Computed values

1. Ti2Re2S7Te [Pm], on the lattice of W2Re2S7Te: HISS computed energy gap 0.00 eV
2. Ni7Ge2Si2 [P3m1]: LAK density of states N(E) averaged over approximately EF ± 0.4 eV 0.506 states/eV per atom
3. Sc2Ti2Ni7Pd5 [I-42m], +3% biaxial strain in the (001) plane: r²SCAN a-axis lattice constant 5.475 Å, unit-cell edge length c 14.62 Å, calculated density 8.550 g/cm^3, avg. NN distance rNN 2.622 Å, minimum distance from Ni to its nearest neighbors 2.595 Å, longest Ni bond length in the first coordination shell 2.790 Å
4. TaPt6Pb [Cmmm], Cmmm order: r²SCAN density of states N(E) averaged over approximately EF ± 0.4 eV 0.560 states/eV per atom, ΔE relative to the P4/mmm configuration 58.35 meV per atom
5. CH3Br [Cmc2_1]: r2SCAN+D3(BJ) minimum optical phonon frequency ω_min at the Γ point (imaginary modes negative) 48.95 cm⁻¹
6. RaCrF6 [R-3m]: GGA-PBEsol enthalpy of formation -3.07 eV per atom
7. Rb2LiRhF6 [Fm-3m]: HSE onset of the high-absorption region (α ≥ 10/μm) 7.420 eV, reflectance at 589 nm 4.581 %, n(589 nm) 1.545, k at 589 nm 0.000, n(193 nm) 1.756, k at 193 nm 0.000
8. CaScAl6 [P4/mmm], +3% biaxial strain in the (001) plane: HSE computed energy gap 0.00 eV
9. SrCoSn2Ge [I4mm]: GGA-PBEsol enthalpy of formation -0.43 eV per atom
10. TaCoSe5 [Cmcm], on the lattice of TaCoTe5: optB88-vdW computed energy gap 0.00 eV
11. RbKHgSb [P6_3mc]: MS-B86bl atomic volume 41.3 Å3/atom
12. SrNiPb2 [Cmcm]: TM (remark: doubtful: it includes the strain energy of another functional's geometry) enthalpy of formation -0.23 eV per atom
13. CuHgAlTe3 [Cm]: GGA-PBEsol enthalpy of formation -0.23 eV per atom
14. BaSCl [C2/m]: GGA-PBEsol CBM effective mass 0.83 m_e
15. CdSiN2 [I-42d], -1.2% biaxial strain in the (001) plane: PBEsol+D3(BJ) computed energy gap 1.90 eV
16. 1T-hafnium diselenide [P-3m1]: HSE06+D3 CBM effective mass 0.46 m_e
17. ZrNbNi2Ge2 [Pmn21]: SevenNet-0 (machine-learned potential) minimum optical phonon frequency ω_min at the Γ point (imaginary modes negative) 75.22 cm⁻¹
18. CaGeSe2 [Fd-3m]: r²SCAN CBM effective mass 0.29 m_e
19. Y2RePt3Si4 [P-4m2], +1.5% biaxial strain in the (001) plane: r2SCAN+SOC atomic volume 17.3 Å3/atom
20. V6IrCo [I4/mmm]: r²SCAN atomic volume 13.0 Å3/atom
21. YCuSi [P4/nmm], at 6 GPa: HSE computed energy gap 0.00 eV
22. calcite-type gallium borate, on the lattice of IrBO3: r²SCAN computed smallest valence-to-conduction band gap at the same k-point 4.008 eV
23. post-perovskite CaPtO3, +1.5% shear strain between [100] and [010]: r²SCAN avg. NN distance rNN 2.084 Å, minimum distance from O to its nearest neighbors 2.019 Å, longest O bond length in the first coordination shell 2.058 Å
24. Fe7Co [I4/mmm]: HSE12s computed energy gap 0.00 eV